amorphous InGaZnO_x (In/Ga/Zn molar ratio 3/1/2), Ga atom (bonded to 4 O; 3.53 Å from the defect) at an O vacancy holding one H (charge +1; as H on metal; the missing O was bonded to 2 In, 1 Ga and 1 Zn; nearest metals Zn at 1.8 Å, In at 2.0 Å, In at 2.1 Å, Ga at 2.8 Å and Ga at 3.5 Å) | r2SCAN meta-GGA (remark: not checked against measurements; a learned potential made the glass; without the cell's charged background, about 0.2 eV higher per unit of positive charge; with the core hole its sign may differ) | initial-state Ga 1s core-level binding energy shift relative to the Ga average in the defect-free film: -0.18 eV | Ga 1s binding energy shift in the initial-state approximation, relative to the same atom without the defect: 0.01 eV
GaN, tungsten interstitial | HSE06 hybrid DFT (remark: a lower state may be missing; a further charge may be stable; this method missed its lab check) | highest stable charge state: 5 e | minimum stable charge state: 0.00 e